First-principles data

According to rev-vdW-DF2, adsorbed SiH2Cl on Si-terminated CoSi2(111) carrying 9.0 pre-adsorbed Cl per nm² (1.12 nm² cell) (remark: may include a further rebuilding of the surface) has a shortest bond from adsorbate Si to surface Co of 2.37 Å, a shortest bond from adsorbate Si to surface Si of 2.92 Å, a longest Si-H bond length within the adsorbate of 1.50 Å and a Si-Cl bond length within the adsorbate of 2.11 Å.
According to rev-vdW-DF2, SiH3SiH2 adsorbed on Co/Si-terminated CoSi(100) precovered with 0.6 iPr-dad per nm² (1.56 nm² cell, iPr-dad: 1,4-diisopropyl-1,4-diazabutadiene) has a shortest bond from adsorbate Si to surface Co of 2.27 Å, a shortest bond from adsorbate Si to surface Si of 2.78 Å, a shortest bond from adsorbate H to surface Co of 1.53 Å, a longest Si-H bond length within the adsorbate of 1.80 Å and a Si-Si bond length within the adsorbate of 2.41 Å.